Computed values

When Nb2Cr4C3 (space group Pmma) is calculated with r2SCAN, the heat of formation is -0.22 eV per atom.

When the (20-1) surface of Co3Se4 (space group C2/c) is calculated with r2SCAN, the vacuum work function is 5.10 eV.

When CuCl<sub>2</sub> (space group I4<sub>1</sub>/a) is calculated with r2SCAN, the ρ is 3.38 g/cm3, the energy relative to competing phases is 29 meV atom⁻¹ and the cohesive energy E<sub>c</sub> is 2.89 eV per atom. In the lab, CuCl2 (C2/m) shows a density of 3386 kg/m³ (298 K) and a cohesive energy of 192.4 kcal/mol (298 K).

We ran r2SCAN on the (001) surface plane of Ca<sub>4</sub>ScAsS<sub>4</sub> (space group I4/mmm) and found that its ionisation energy is 3.40 eV.